Task: estimate the GGA-PBEsol result for hexagonal Mg₃Y₃RhCuZn in P-62c.
Answer: ΔHf -0.4 eV atom⁻¹

Task: estimate the r2SCAN-L result for tetragonal PdCu₂Al₃ in P4/mmm.
Answer: ΔHf -0.4 eV atom⁻¹